Simulation summary

Q: What does rVV10 give for HfZr4Se7Te3 [P3m1]?
A: The bulk modulus B0 is 32 GPa.

Q: What does DFT (PBEsol) give for a (11-20)-cut slab of RhCo3Pt (about 8 Å thick, with Ir for the outermost Rh)?
A: The calculated energy gap is 0.00 eV.

Task: estimate the r²SCAN+SOC result for Rb2CaCl2I2 [I4/mmm] (remark: doubtful: it includes the strain energy of another functional's geometry).
Answer: ΔEf -2.24 eV/atom

Q: What does PET-MAD-S 1.6 (machine-learned potential) give for ThPo2Br2 [C2/m]?
A: The volume per atom is 36.4 Å³/atom.

Task: estimate the DFT (r2SCAN) result for a V_Y[0] center in YHfPt6 [P4/mmm] (32-atom cell).
Answer: average outward movement of the atoms coordinating the defect site -0.068 angstrom and largest displacement magnitude among host-lattice atoms 0.110 angstrom

Q: What does HSE06+D3 give for a 2D sheet of ordered GaTe0.5S0.5 [P-3m1] (4 layers)?
A: The calculated smallest direct gap is 1.543 eV and the mh* (harmonic average over directions) is 0.188 mₑ.

Task: estimate the HISS result for BaCu2Al [C2/m].
Answer: calculated energy gap 0.00 eV

Task: estimate the hybrid DFT (HSE06) result for InGaAl3P5 [Imm2].
Answer: volume per atom 21.4 Å³/atom